First-principles data

With ωB97X-D3(BJ), we obtain for the gas-phase ligand exchange Zn(CH3)2 + Zn(C2H5)2 → Zn(C2H5)(CH3) + Zn(C2H5)(CH3) a singlet TS entropy relative to isolated reactants (T = 298 K, p = 1 bar) of -166.5 J/(mol K) and a ΔE$_{ZPE}$ (singlet TS minus separated reactants) of 1.7 kJ mol⁻¹. With PBEsol on HSE06 geometries, we obtain for interstitial H (charge +1; 0.5 Å into the amorphous HfO2 from the interface; nearest its centre are H at 0.0 Å, O at 1.0 Å and O at 2.2 Å) in a stack of a-HfO$_{2}$ on a-InGaZnO$_{4}$ (remark: atoms' shifts narrowly missed their lab check; one small model of the interface) an initial-state contribution to the defect-induced O 1s binding-energy shift of an atom 1.0 Å from the defect's center of 1.52 eV, an initial-state contribution to the defect-induced O 1s binding-energy shift of an atom 2.2 Å from the defect's center of 0.25 eV, an initial-state contribution to the defect-induced Hf 4f binding-energy shift of an atom 2.6 Å from the defect's center of 0.23 eV, an initial-state contribution to the defect-induced Ga 2p binding-energy shift of an atom 2.6 Å from the defect's center of 0.55 eV, an initial-state contribution to the defect-induced O 1s binding-energy shift of an atom 2.8 Å from the defect's center of 0.19 eV and an initial-state contribution to the defect-induced In 3d binding-energy shift of an atom 2.8 Å from the defect's center of 0.33 eV. Calculations on the reaction SiH$_{4}$* + Br* → SiH$_{3}$* + HBr* on Si-terminated TaSi$_{2}$(10$\bar{1}$2) with harmonic transition-state theory on r²SCAN+rVV10//rev-vdW-DF2 (remark: the same calculation in rev-vdW-DF2 missed its lab check on barriers; only an estimate, as no saddle converged) yield a base-10 logarithm of the per-site forward rate constant in s⁻¹ at 200 °C and unit coverages of -4.5, a base-10 logarithm of the per-site forward rate constant in s⁻¹ at 300 °C and unit coverages of -1.3, a base-10 logarithm of the per-site forward rate constant in s⁻¹ at 400 °C and unit coverages of 1.0 and a log10(k$_{rev}$/s⁻¹) at 300 °C, per site at unit coverages of 8.1. With DFT-PBEsol, we obtain for HfO$_{2}$:(Sc,Nb) in the polar Pca2₁ phase, on 3.12% and 3.12% of cation sites respectively (stress-free, one quasi-random Hf30ScNbO64 cell) (remark: not checked against measurements) an a of 5.224 Å, a unit-cell parameter b of 5.012 Å and a c-axis lattice parameter of 5.038 Å. Calculations on the band of the antisymmetric N-H stretch of weakly hydrogen-bonded NH2 bonded to Si (4 modes per cell) at the reacting site before the step N-H* + SiMe3(NMe2) → N-SiMe2(NMe2)* + CH4 on β-Si$_{3}$N$_{4}$(0001) (NH$_{2}$: 6.0 nm⁻², NH: 6.0 nm⁻²) (1.5 nm² cell) with rev-vdW-DF2 (remark: such values missed their lab check in r2SCAN+rVV10) yield an intensity-weighted ⟨ν̃_harm⟩ of 3491 cm⁻¹. Calculations on the reaction HBr(g) → HBr(surface, split or whole) on clean p(2×2)-reconstructed Si(100) surface with asymmetric (buckled) dimers after uptake of 6.8 HBr/nm² (1.18 nm² cell) with rev-vdW-DF2//r²SCAN+rVV10 (remark: r2SCAN+rVV10 missed its lab check on metals; a rebuilt layer, which a real surface needn't reach) yield an average ΔE of reaction over the coverage range from zero to the present coverage of -1.76 eV and a mean energy of reaction for raising the coverage from 5.1 per nm² to this value of -0.60 eV. With HSE06 on r²SCAN geometries, we obtain for an O atom (bonded to 2 In and 2 Zn at 1.96 to 2.19 Å) in amorphous In-Zn-O with In:Zn = 1:3 (defect-free, quenched sample 3) (remark: such values missed their lab check; a learned potential made the glass) a ¹⁷O NMR quadrupolar coupling parameter C_Q of -2.13 MHz. With rev-vdW-DF2, we obtain for Zr_Mo–V_Te complex in free-standing monolayer 2H-MoTe$_{2}$ (remark: such values missed their lab check) a (-1/-2) level relative to the valence band maximum of 1.04 eV, a (-1/-2) level's depth below the conduction band minimum of 0.07 eV and an ε(-1/-2) vs. vacuum of -4.04 eV. With ωB97M-V//ωB97X-D3(BJ), we obtain for the gas-phase dissociation BMe2(iPr)⁺ → BMe(iPr) + CH3⁺ (remark: not checked against measurements) a ΔE of dissociation at 0 K of 5.32 eV. Calculations on an O atom (neighbours In at 2.07 Å (which has 5 O), Zn at 2.12 Å (4 O), In at 2.21 Å (6 O), In at 2.55 Å (5 O); 2.93 Å from the defect) at an O vacancy (charge +2; the missing O was bonded to 3 In; nearest metals In at 1.9 Å, In at 2.1 Å, In at 2.6 Å, Zn at 2.9 Å and Zn at 3.3 Å) in amorphous In-Zn-O with In:Zn = 1:1 with LAK ΔSCF on r²SCAN geometries (remark: not checked against measurements; a learned potential made the glass; without the cell's charged background, about 0.2 eV higher per unit of positive charge) yield a XPS chemical shift ΔE$_{b}$ of the O 1s level relative to its mean in the defect-free film of 0.14 eV. Calculations on gaseous Nb(O)Me (name: methyloxoniobium) with B2GP-PLYP-D3(BJ)//ωB97X-D3(BJ) (remark: the singlet is spin-contaminated, so the true gap is probably about twice this) yield a singlet–triplet electronic energy gap (E$_{S}$ − E$_{T}$) of 0.24 eV. With HSE06 on r²SCAN geometries, we obtain for an O atom (bonded to 2 In, 1 Ga and 1 Zn at 1.85 to 2.30 Å) in amorphous InGaZnO4 of low density (5.53 g/cm³) (defect-free, quenched sample 8) (remark: such values missed their lab check; a learned potential made the glass) a ¹⁷O NMR quadrupolar coupling parameter C_Q of 3.80 MHz. Calculations on the first intermediate in the aqueous cleavage of the Si-O bond of SiF2-O in the ring SiF2O(SiH2O)2 (a cluster model of strained SiO2) by H3PO4 (3 further explicit waters, etchant at 1 mol/L, associative path; at this point: adduct) with B3LYP-D4/C-PCM yield a distance between the central Si and the leaving O of 1.752 Å. Calculations on oxygen vacancy in 4:2:3 amorphous In-Ga-Zn oxide (In:Ga:Zn cation ratio) (168-atom sample no. 4) with r²SCAN + transition-state theory (remark: a learned potential made the glass; not checked against measurements) yield a log10(D [cm²/s]) (q = +2, T = 100 °C) of -18.4, a log10(D [cm²/s]) (q = +2, T = 200 °C) of -14.9, a log10(D [cm²/s]) (q = +2, T = 300 °C) of -12.6 and a log10(D [cm²/s]) (q = +2, T = 400 °C) of -11.0. With a collision-limit estimate on CCSD(T)//PBE0-D3(BJ) with Lindemann falloff, we obtain for the gas-phase reaction Ru(acac)2(CO)2 → Ru(acac)(CO)2 + acac (acac: acetylacetonate) (remark: not checked against measurements) a log10 of an upper bound on the rate constant in s⁻¹ at 300 °C, in 100 Pa of N$_{2}$ of -7.4. Calculations on lithium diffusion via vacancies in NiAl (nickel monoaluminide) (Pm$\bar{3}$m) (on Al's site, paired with a vacancy of Al) with DFT-r2SCAN yield a lithium Bader net charge in the minimum-energy state of 0.84 e, a μ(Li) in the lowest-energy state of 0.0 μB, a relaxation volume in the lowest-energy state of -7.5 Å³, a shortest Li–Ni interatomic distance in the most stable configuration of 2.51 Å and a shortest Li–Al interatomic distance in the most stable configuration of 2.76 Å.